compound & case & functional & remark & result \\
\hline
cobalt thermal ALD on the Co(0001) surface by alternating Co(CH₂CHCH₂)(CO)₃ and N₂O pulses & doses: 10 Pa for 2 s then 100 Pa for 10 s, with 5 s purges & a mean-field microkinetic model on optB88-vdW//rev-vdW-DF2 (worse than guessing on published processes) & this model missed its lab check; the model has no sink for the precursor's carbon, so any that stays limits growth; saturation is unsure, as dense layers rebuild the surface; self-limited growth & net GPC (Co, 300 °C) 5.9 atoms/nm²; net GPC (Co, 400 °C) 7.0 atoms/nm² \\
thermal ALD of CoSi2 on Co/Si-terminated CoSi2(110) from Co2(CO)8, then Si3H8 & doses: 10 Pa for 2 s then 100 Pa for 10 s, with 5 s purges & a mean-field microkinetic model on optB88-vdW//rev-vdW-DF2 (worse than guessing on published processes) & this model missed its lab check; growth from the precursor alone may be false; the model has no sink for the precursor's carbon, so any that stays limits growth; self-limited growth, with solid C favoured; the amount may depend on the film's assumed reach & net GPC (Co, 100 °C) 29 atoms/nm²; net GPC (Si, 100 °C) 57 atoms/nm² \\